DFT results

| compound | symmetry | system | functional | remark | result |
|---|---|---|---|---|---|
| Mg3Cd3Zn2O8 | Amm2 | - | HSE | - | computed widest gap in the density of states around E_F 1.988 eV; computed E_LUMO − E_HOMO 1.988 eV |
| NiAuIn4 | P4/mmm | - | GGA-PBEsol | - | D(E) averaged from about 0.2 eV below to about 0.2 eV above E_F 0.364 states/eV per atom |
| Ag3NO3Se | R3c | gold incorporated on the silver sublattice, 1 of 12 replaced | GGA-PBEsol | - | ΔE_sub 0.31 eV |
| V5Co8 | R-3m | (10-11) surface, 7.8 Å film | r²SCAN | doubtful | magnetic moment per atom 0.52 μB per atom |
| Hf6CN | P312 | - | r²SCAN | - | ρ 12.89 g/cm3; nearest-neighbor distance averaged over all atoms 2.241 Å; a 5.593 Å; c-axis lattice parameter 5.217 Å; mean bond length at the N site for 6-fold coordination 2.239 Å; mean bond length at the C site for 6-fold coordination 2.253 Å |
| Mg2SeI2 | P-3m1 | sheet, 1 layer | rVV10 | - | ΔH_f -1.27 eV/atom |
| PbCdSTe | R3m | - | AM05 | doubtful: it includes the strain energy of another functional's geometry | ΔH_f -0.39 eV/atom |
| In3AlN3As | P3m1 | neutral As-on-In antisite (site 2 of 3), 32-atom cell, from the pure elements | DFT-LDA | doubtful: it includes the strain energy of another functional's geometry | E_f 2.35 eV |